Simulation summary

formula, case, functional, remark, piezoelectric constant e31 [C/m²], piezoelectric constant e32 [C/m²], piezoelectric constant e15 [C/m²], piezoelectric constant e24 [C/m²]
polar orthorhombic (Pca21) Hf0.5Zr0.5O2 with La on 12.5% of the cation sites and compensating vacancies on 3.12% of the O sites, "stress-free, one quasi-random Hf14Zr14La4O62 cell, single domain, axis 1 the long one and 3 along the polarization as counted from fluorite", HSE06, not checked against measurements; the polar phase is strongly distorted, -1.48, -1.47, -0.08, 0.44